SOGGA run on AlB2-type ZrB2 finished: electronic density of states near the Fermi level (within about 0.4 eV) = 0.103 states/eV per atom
r2SCAN run on Ag6InSn [P-6m2, no. 187] (remark: doubtful) finished: electronic density of states near the Fermi level (within about 0.4 eV) = 0.251 states/eV per atom
PBEsol run on γ′-Ni3Al, Pb_Ni, Pb doping level: 8.33% (remark: doubtful: the average over energy may be far from the value at the Fermi level itself, and can even change the other way) finished: electronic density of states near the Fermi level (within about 0.4 eV) = 0.669 states/eV per atom
optPBE-vdW run on ZnC [P-3m1, no. 164] finished: electronic density of states near the Fermi level (within about 0.4 eV) = 0.137 states/eV per atom
HSE12s run on Mg2Au4CuSn [R-3m, no. 166], v_Au[0] (14-fold site), calculated in a cell of 32 atoms finished: electronic density of states near the Fermi level (within about 0.4 eV) = 0.244 states/eV per atom
HSE06 run on Ba2Sr3Ca4 [C2/m], neutral Ca vacancy (next to 2 Ba, 4 Ca and 6 Sr), 36-atom cell finished: electronic density of states near the Fermi level (within about 0.4 eV) = 1.089 states/eV per atom
PBEsol run on Y2IrAuC [P4/mmm, no. 123], Ni_Au, Ni doping level: 25% finished: electronic density of states near the Fermi level (within about 0.4 eV) = 0.408 states/eV per atom
r²SCAN+SOC run on ZrTa5Al2C4 [P-3m1, no. 164], Nb_Ta (site 3 of 3), site fraction 1/20 finished: electronic density of states near the Fermi level (within about 0.4 eV) = 0.244 states/eV per atom
BEEF-vdW run on PtPd2Cu9 [P4/mmm, no. 123] finished: electronic density of states near the Fermi level (within about 0.4 eV) = 0.378 states/eV per atom
HSE06 run on YPd4Al3 [R-3m, no. 166], v_Pd[0] (14-fold site), calculated in a cell of 32 atoms finished: electronic density of states near the Fermi level (within about 0.4 eV) = 0.336 states/eV per atom
HSEsol run on Ti2RuPt5 [Pbam, no. 55], Ru_Pt[0] (site 3 of 3), calculated in a cell of 32 atoms finished: electronic density of states near the Fermi level (within about 0.4 eV) = 0.401 states/eV per atom
HSE06 run on A15 Ti3Ir, Mg_Ir, Mg doping level: 25% finished: electronic density of states near the Fermi level (within about 0.4 eV) = 0.971 states/eV per atom
optB88-vdW run on ZrIrSn [P-62c, no. 190], Al_Sn, site fraction 1/12 finished: electronic density of states near the Fermi level (within about 0.4 eV) = 0.394 states/eV per atom
MN12-L run on PtZn2Al [P63/mmc, no. 194], v_Al[0], calculated in a cell of 32 atoms finished: electronic density of states near the Fermi level (within about 0.4 eV) = 0.262 states/eV per atom
r2SCAN run on PtAg3 [Pm-3m, no. 221], Mo_Pt, Mo doping level: 25% finished: electronic density of states near the Fermi level (within about 0.4 eV) = 0.353 states/eV per atom, spin polarisation in the vicinity of the Fermi level = -3.14 %, net spin magnetisation per cell = 4.222 Bohr magnetons, maximum atom-resolved spin moment = 3.245 Bohr magnetons
r2SCAN run on In5AlAs3Sb3 [Amm2, no. 38] (remark: doubtful: this method may have relaxed the cell to another structure than the given one) finished: electronic density of states near the Fermi level (within about 0.4 eV) = 0.358 states/eV per atom